Simulation summary

Sn3S4Se2 (P-3m1), biaxial ε_∥ = +1.5%, (0001) plane by PBE+D3(BJ) -> directionally averaged hole effective mass (harmonic mean) 0.594 m_0
Sr3ReH7 (P63/mmc) by GLLB-SC -> directionally averaged hole effective mass (harmonic mean) 2.626 m_0
ZnAl2O4 spinel, biaxial ε_∥ = -2.4%, (001) plane by DFT-PBE (remark: doubtful: the differences between the cells may be largely numerical noise or rounding) -> directionally averaged hole effective mass (harmonic mean) 1.216 m_0
AlB3N4 (Imm2), under 1.5 GPa by revPBE+D3(BJ) (remark: doubtful) -> directionally averaged hole effective mass (harmonic mean) 1.139 m_0
Cu2ScAlO4 (P-3m1) by DFT-PBE (remark: doubtful) -> directionally averaged hole effective mass (harmonic mean) 1.167 m_0
ordered In0.5Al1.5O3 (R32), R3 ordered phase, 38% dissimilar pairs by DFT-PBE -> directionally averaged hole effective mass (harmonic mean) 1.905 m_0, total energy with respect to the R3 configuration with 50% unlike-atom pairs 2.962 meV/atom
Ga8P7Sb (Cm), +4.5% uniaxial strain along [010], other dimensions held by DFT-PBE (remark: doubtful: the gap is so narrow that the bands may be inverted) -> directionally averaged hole effective mass (harmonic mean) 0.206 m_0
rutile HfO2 by DFT-PBEsol -> directionally averaged hole effective mass (harmonic mean) 1.944 m_0
ordered MgSn0.5Si0.5N2 (C2), under 4 GPa by DFT-PBE (remark: doubtful) -> directionally averaged hole effective mass (harmonic mean) 4.045 m_0
Be3ZnO4 (Amm2), +1.5% [010] uniaxial strain by DFT-PBE -> directionally averaged hole effective mass (harmonic mean) 1.335 m_0, strain-induced change in total energy 1.284 meV/atom, longitudinal stress in uniaxial tension (+) or compression (−) 3.409 GPa
GaNbC2 (P63mc), +3% biaxial strain in the (11-20) plane, other dimensions held by DFT-PBEsol -> directionally averaged hole effective mass (harmonic mean) 0.772 m_0, direction-averaged in-plane stress σ_ip (positive for tension) 9.504 GPa
ordered SrZr0.5Ti0.5O3 (P4/mmm) by DFT-r2SCAN -> directionally averaged hole effective mass (harmonic mean) 1.399 m_0
cubic AlBiO3, under 5 GPa by DFT-r2SCAN (remark: doubtful) -> directionally averaged hole effective mass (harmonic mean) 1.187 m_0
CsAg3O2 (P-3m1) by DFT-PBEsol -> directionally averaged hole effective mass (harmonic mean) 0.736 m_0
ordered RuGe0.25Si0.75 (R3) by DFT-r2SCAN (remark: doubtful: the gap is so narrow that the bands may be inverted) -> directionally averaged hole effective mass (harmonic mean) 1.337 m_0
Sr2LaNbO6 (Amm2) by DFT (LDA) (remark: doubtful) -> directionally averaged hole effective mass (harmonic mean) 0.793 m_0